{"compound": "CeOs₄As₁₂", "space_group": "Im-3", "system": "temperature: 300", "method": "Boltzmann equation in PET-OMat, on a structure that the potential relaxed and DFT didn't", "mean lattice thermal conductivity at 300 K by the Boltzmann equation in a learned potential [W/(m K)]": 4.54, "lattice thermal conductivity in its best direction at 300 K by the Boltzmann equation in a learned potential [W/(m K)]": 4.54, "lattice thermal conductivity in its worst direction at 300 K by the Boltzmann equation in a learned potential [W/(m K)]": 4.54, "ratio of the best direction's lattice thermal conductivity to the worst's at 300 K by the Boltzmann equation in a learned potential": 1.00, "mean lattice thermal conductivity with one isotope of each element at 300 K by the Boltzmann equation in a learned potential [W/(m K)]": 4.55, "mean width of the phonons, as a share of their frequency, at 300 K by the Boltzmann equation in a learned potential [%]": 1.0}
{"compound": "CsTl₂VO₄", "space_group": "I-42m", "method": "HSE06 hybrid DFT", "computed band gap [eV]": 1.33}